DFT results

r2SCAN run on (111)-oriented WFe₄Pt surface (space group F-43m), top layer 3 Fe, then W finished: WF = 4.49 eV
DD-RSH-CAM run on zinc-blende aluminum monophosphide (space group F-43m), point defect P_Al finished: double donor level (+1/+2) above Ev = 1.39 eV, double donor level (+1/+2) below Ec = 1.11 eV, donor level (0/+1) above Ev = 1.81 eV, donor level (0/+1) below Ec = 0.70 eV, acceptor level (-1/0) above Ev = 2.45 eV, acceptor level (-1/0) below Ec = 0.06 eV
r2SCAN+rVV10 run on Hg2CdSe2S (space group Cmc21), (001) surface, ending in half a plane of Cd over Se2S finished: WF = 5.79 eV
r2SCAN with HSE06 band edges run on hexagonal diyttrium dioxide sulfide (space group P-3m1), point defect v_S, at the allowed chemical potentials that minimize its formation energy (remark: further charges may be stable) finished: ΔEf(q = +2) with the Fermi energy at the VBM = -4.70 eV, ΔEf(q = +1) with the Fermi energy at the VBM = -2.61 eV, ΔEf(q = 0) with the Fermi energy at the VBM = 0.37 eV
r2SCAN run on (010)-oriented FeCoB surface (space group Fmmm), top layer 2 Co, then Fe finished: WF = 4.91 eV
HSE06 run on Co-åkermanite (Ca₂CoSi₂O₇), (110)-oriented surface, top layer Ca, then 2 O, from the bulk band edges finished: conduction band minimum below the vacuum level = 1.16 eV
r2SCAN+rVV10 run on (001)-oriented C₁₈H₃₀CdN₄O₆S₂ surface (space group P-1), top layer H, then 2 H, OH, H and C₂H₂ finished: Δz of surface H (positive away from the slab center) = 0.01 Å
r2SCAN with HSE06 band edges run on RuAsSe (space group P2₁), point defect N_Se, 2a (0.16, 0.37, 0.57) (remark: further charges may be stable) finished: number of unpaired spins in charge state +1 = 0.00, number of unpaired spins in charge state 0 = 1, number of unpaired spins in charge state -1 = 0.00
r2SCAN run on (10-11)-oriented Ni3Sn-type lanthanum trialuminide surface (space group P6₃/mmc), top layer 2 Al, then La finished: Δz of surface Al (positive away from the slab center) = -0.20 Å
HSE06 run on (001)-oriented SrVN₂ surface (space group P2₁/c), top layer Sr, then N, from the bulk band edges finished: conduction band minimum below the vacuum level = 1.37 eV
r2SCAN run on (010)-oriented Sc₆Zr₂N surface (space group C2/c), top layer 4 Sc, then Sc₂Zr₂N finished: isotropic part of the surface stress tensor (positive for tension) = 1.8 N/m
r2SCAN run on (111)-oriented HoIr₂ surface (space group Fd-3m), top layer half a plane of Ho, then Ir finished: WF = 3.81 eV
r2SCAN run on Pd3Ga7 (space group Im-3m), (110) surface, ending in Ga over Pd and, on the other side, ending in Pd over Ga finished: mean surface energy γ = 1.08 J/m2, directionally averaged mean tensile surface stress f = 0.0 N/m
r2SCAN with HSE06 band edges run on rutile-type zinc(II) fluoride, point defect S_F, at the allowed chemical potentials that minimize its formation energy (remark: further charges may be stable) finished: defect formation energy at mid-gap = 2.36 eV
HSE06 run on polar orthorhombic hafnium(IV) oxide (space group Pca2₁), Sr_Hf–Ta_Hf complex (remark: Sr_Hf–Ta_Hf(-7) may not be converged; some electrons of Sr_Hf–Ta_Hf(-7) may be the host's own; some electrons of Ta_Hf(-5) may be the host's own; Ta_Hf(-5) may not be converged) finished: pairing energy (positive means attraction) for EF at the CBM = -1.17 eV
HSE06 run on zincblende magnesium monosulfide, point defect Sc_Mg (remark: further charges may be stable) finished: donor level (0/+1) above Ev = 3.85 eV, donor level (0/+1) below Ec = 0.68 eV